Simulation summary

Q: What does r2SCAN give for a Zn atom (bonded to 4 O; 3.45 Å from the defect) at an O vacancy (charge 0; the missing O was bonded to 1 In and 3 Zn; nearest metals Zn at 1.8 Å, Zn at 1.8 Å, Zn at 1.8 Å, In at 2.2 Å and Zn at 3.1 Å) in amorphous In-Zn-O with In:Zn = 1:3 (remark: such values missed their lab check; a learned potential made the glass; includes a lasting rearrangement of the glass)?
A: The zinc-67 quadrupolar coupling C_Q is -14.0 MHz and the electric-field-gradient (EFG) asymmetry η is 0.75.

Q: What does LDA give for scandium-doped HfO2, monoclinic P21/c polymorph, 6.25% cation-site substitution, 1.56% of O sites vacant as compensation (Hf30Sc2O63 SQS supercell, one configuration, matched to the polar phase's (001) plane at +1% biaxial strain, own lowest-energy orientation) (remark: not checked against measurements)?
A: The smallest pseudocubic lattice constant is 5.027 Å, the median of the three pseudocubic lattice parameters is 5.175 Å and the max(apc, bpc, cpc) is 5.226 Å.

Task: estimate the rev-vdW-DF2//r2SCAN+rVV10 result for Si(OEt)4 adsorbed on amorphous Al2O3 with 7.2 OH per nm² (molecular adsorbate, areal density 0.45 nm⁻²) (remark: not checked against measurements; one small patch, and a learned potential made the glass; the surface is metastable, as it has a lower form).
Answer: adsorption energy (negative if bound) -1.35 eV

Task: estimate the transition-state theory on RPBE result for a single Mo adatom on Co(0001) with Zn in a quarter of its top layer (remark: not checked against measurements; the added element's arrangement is assumed; the prefactor is assumed, and may be tenfold off).
Answer: single-path rate of place exchange between adatom and surface atom at 25 °C 5.6e-11 s⁻¹, single-path rate of place exchange between adatom and surface atom at 100 °C 2.7e-06 s⁻¹, single-path rate of place exchange between adatom and surface atom at 250 °C 0.61 s⁻¹ and single-path rate of place exchange between adatom and surface atom at 400 °C 560 s⁻¹

Task: estimate the r2SCAN + Landauer transport result for the [1-100]-tilt symmetric grain boundary on (22-47) in hcp-Ru (remark: this method missed its lab check; may not be converged).
Answer: AR 0.721 fΩ m², ⟨R⟩, average electron reflection probability 55.9 % and specific Landauer conductance (per unit area) 0.7748 ×10¹⁵ S/m²

Task: estimate the HSE06 result for the N–N complex (NO–NO) in monoclinic Ga2O3 (minimum-energy configuration at every charge state) (remark: its two charges lie on unlike sites or axes; not checked against measurements).
Answer: E(2+/0) - E_VBM 1.88 eV, pressure coefficient of ε(+2/0) − EV -11 meV/GPa and rate of change with pressure of EC − ET for the (+2/0) level 57 meV/GPa

Task: estimate the B3LYP-D4/C-PCM with no outer waters result for the aqueous [CeCl2(H2O)7]⁺ ion (capped square antiprismatic, doublet).
Answer: O–H distance for the bond involving the most positive hydrogen atom 0.971 Å, zero-point vibrational energy 442.4 kJ/mol and Ce coordination number 9

Q: What does LAK give for NiAs-type IrSn (P63/mmc) (r2SCAN structure)?
A: The resistivity–mean free path product for transport along a, constant-λ approximation is 10.0 ×10⁻¹⁶ Ω m², the ρ₀λ product along c (constant mean free path approximation) is 14.4 ×10⁻¹⁶ Ω m² and the ρ×λ figure of merit (constant mean free path, from the isotropic average of the conductivity tensor) is 11.1 ×10⁻¹⁶ Ω m².

Q: What does rev-vdW-DF2 give for the reaction CH2NH* → CHNH* + H* on Si/Ti-terminated Ti5Si3(0001) (remark: this method missed its lab check; the program warned about an electronic state)?
A: The reaction barrier measured from the adsorbed reactant is 0.45 eV and the transition-state energy relative to the gas-phase reactant is -2.38 eV.

Task: estimate the r2SCAN result for a Zn atom (bonded to 4 O; to 5 O without the defect; 3.00 Å from the defect) at an O vacancy holding one H (charge -1; as H on metal; the missing O was bonded to 1 In, 1 Ga and 1 Zn; nearest metals Ga at 1.8 Å, Zn at 2.0 Å, In at 2.5 Å, Zn at 3.0 Å and Zn at 3.3 Å) in amorphous mixed oxide of indium, gallium and zinc in the atomic proportions 2:1:2 (remark: such values missed their lab check; a learned potential made the glass; it may ionize in a larger cell; metals trap two of the electrons, and in HSE06 such forms are almost never as stable as charge +1; includes a lasting rearrangement of the glass; the sign means little, as η is near 1).
Answer: zinc-67 quadrupolar coupling C_Q -29.5 MHz and electric-field-gradient (EFG) asymmetry η 0.97

Task: estimate the scalar-relativistic r2SCAN result for an isolated Na⁰–Zr⁰ atom pair (lowest-energy electronic solution found).
Answer: energy of the HOMO with the atoms 1.8 Å apart -3.55 eV, energy of the HOMO with the atoms 2 Å apart -3.50 eV, energy of the HOMO with the atoms 2.2 Å apart -3.38 eV, energy of the HOMO with the atoms 2.4 Å apart -3.23 eV, energy of the HOMO with the atoms 2.6 Å apart -3.10 eV and energy of the HOMO with the atoms 2.8 Å apart -2.99 eV

Q: What does ωB97M-V/SMD//B3LYP-D4 give for the first transition state in the aqueous oxidation of the Si-H bond of SiH(SiH3)2-H (a cluster model of silicon) by ClO⁻ (3 further explicit waters, etchant at 1 mol/L, multistep oxidation; at this point: Si-O forms)?
A: The Si(central)–H(leaving) Wiberg index is 0.81, the IAO charge on the central Si atom is 0.30 e, the charge of the departing H atom in the intrinsic atomic orbital basis is -0.23 e and the Si-O Wiberg bond order (forming bond) is 0.21.

Q: What does r2SCAN+rVV10 give for the etch step (*Ge)3GeH + CF2(g) → (*Ge)2GeH-CF2-*Ge (CF2 inserting into the Ge-Ge back bond) on (111)-oriented germanium in which every top surface atom carries one H atom (periodic slab with a lateral area of 1.25 nm²) (remark: its k-points omit Γ, so the gap may be too wide)?
A: The E_HOMO − E_vac of the slab before reaction is -4.69 eV and the energy of the lowest unoccupied state of the initial slab, referenced to vacuum is -3.21 eV.

Q: What does r2SCAN+rVV10 give for single Cd atom on Se-deficient freestanding monolayer 1H-WSe2, one Se atom removed from the top surface (remark: this method missed its lab check)?
A: The E_ads at the most favorable site, referenced to the isolated atom, positive for binding is 0.41 eV, the transition-state energy for penetration relative to the free atom is 4.84 eV, the energy relative to bulk Cd at its deepest site is 0.92 eV, the energy at the through-sheet saddle point with respect to bulk cadmium is 6.16 eV, the energy of the most strongly bound site measured from the adatom state on the pristine sheet is -0.19 eV and the relative energy of the pass-through transition state (zero: adatom on pristine sheet) is 5.06 eV.

Task: estimate the ωB97X-D3(BJ) result for gaseous Zr(MeCp)(OMe)⁻ (doublet, anion of: methoxo(methylcyclopentadienyl)zirconium) (remark: a ground state's spin is unsure).
Answer: vibrational zero-point energy 4.129 eV

Q: What does HSE06 on r2SCAN geometries give for a Zn atom (bonded to 4 O at 1.91 to 2.03 Å) (the 3rd highest in coupling of 3 such) in amorphous In-Zn-O with In:Zn = 1:1 (melt-quench model no. 1, without defects) (remark: such values missed their lab check; a learned potential made the glass)?
A: The zinc-67 quadrupolar coupling C_Q is -18.9 MHz.

Q: What does RPBE//rev-vdW-DF2 give for the surface reaction MoO(OH)N(ads) → MoON(ads) + OH(ads) on Mo/N-terminated β-Mo2N(001)?
A: The reaction barrier measured from the adsorbed reactant is 1.34 eV.

Task: estimate the CCSD(T)//ωB97X-D3(BJ) result for the gas-phase ion-pair formation e⁻ + BMe2Et → BMeEt⁺ + CH3⁻ + e⁻ (remark: not checked against measurements).
Answer: thermodynamic threshold energy at 0 K 10.34 eV

Q: What does transition-state theory on rev-vdW-DF2//r2SCAN+rVV10 give for the reaction O-H* + MoCl5 → O-MoCl4* + HCl on amorphous SiO2 with 4.1 OH per nm² (1.45 nm² cell, gas at 10 Pa) (remark: this method missed its lab check on sticking probabilities; a lower path may exist; one patch of a glass that a learned potential made; the slab has a lower form)?
A: The common logarithm of the net per-site reaction rate in s⁻¹ at 150 °C, competition from other reactions ignored is 2.9, the common logarithm of the net per-site reaction rate in s⁻¹ at 250 °C, competition from other reactions ignored is 2.2, the common logarithm of the net per-site reaction rate in s⁻¹ at 350 °C, competition from other reactions ignored is 1.7 and the common logarithm of the net per-site reaction rate in s⁻¹ at 450 °C, competition from other reactions ignored is 1.4.

Task: estimate the transition-state theory on r2SCAN+rVV10 result for the reaction Zn-O + H2O → Zn-OH + H-O of one molecule with one Zn-O bond in amorphous InGaZnO4 (at one 1.97 Å bond picked for a low transition state, with the attacked Zn bonded to 4 O, and the leaving O to 2 Zn and 2 In at angles of 84°, 113° and 166° to the bond) (remark: not checked against measurements; a learned potential made the glass; other bonds change too; the search is unsure in glasses with a metal; includes the molecule's move from another atom, where it may react more easily; the attacked bond doesn't fully break; no tunnelling or back reaction).
Answer: log10(k/s⁻¹) at 400 °C, with the molecule already next to the bond 11.1 and log10(k/s⁻¹) at 900 °C, with the molecule already next to the bond 11.9

Task: estimate the r2SCAN+rVV10 result for the etch step (*Si)SiF3 + HF(g) + NH3(g) → *SiH + NH3(g) + SiF4(g) (HF breaking the last Si-Si back bond, with NH3 as the proton's relay; once the site has reacted with 2 HF) on (110)-oriented silicon in which every top surface atom carries one H atom (periodic slab with a lateral area of 1.25 nm²) (remark: may include the relief of strain in an etched pit).
Answer: change in zero-point energy from isolated reactants to isolated products 0.02 eV

Task: estimate the HSE06 on r2SCAN geometries result for an O atom (bonded to 2 In and 1 Ga; 2.77 Å from the defect) at an O vacancy holding one H (charge +1; as H on metal; the missing O was bonded to 1 In and 2 Ga; nearest metals Ga at 1.7 Å, In at 2.2 Å, Ga at 2.4 Å, Ga at 2.7 Å and Ga at 3.5 Å) in amorphous In-Ga-O with In:Ga = 3:1 (remark: such values missed their lab check; a learned potential made the glass).
Answer: nuclear quadrupole coupling constant C_Q of ¹⁷O 5.53 MHz

Q: What does r2SCAN give for O_i migration in IrSi (Pnma, orthorhombic) (at the highest saddle for diffusion along [010], O next to 3 Si and 1 Ir, host Si displaced off the lattice sites)?
A: The partial charge on oxygen from Bader analysis is -1.60 e and the V_Bader(O) is 9.8 Å³.

Q: What does r2SCAN+rVV10 give for a polar Pca2_1 HfO2(001) slab between the Ta faces of two TaC(111) electrodes shorted together (8 cation planes thick, rocksalt TaC coherently strained to the film, sharp interfaces, no domain walls, polarization with respect to cubic fluorite, plane number increasing across the film in the polarization direction) (remark: not checked against measurements)?
A: The cation ⟨q_Bader⟩ in cation layer 7 is 2.65 e and the cation ⟨q_Bader⟩ in cation layer 8 is 2.17 e.